First-principles data

Q: What does PBEsol+D3(BJ)-ATM give for CsAgMgTe₂ in I4̄m2, No. 119 (+3% uniaxial strain along [100], other dimensions held)?
A: The energy relative to the unstrained cell is 4.778 meV/atom and the uniaxial stress, positive in tension is 1.664 GPa.

Q: What does r2SCAN give for Al₃As₂Sb in I4̄m2, No. 119 (+0.75% biaxial strain in the (110) plane)?
A: The energy relative to the unstrained cell is 0.926 meV/atom and the mean in-plane stress, positive in tension is 0.790 GPa.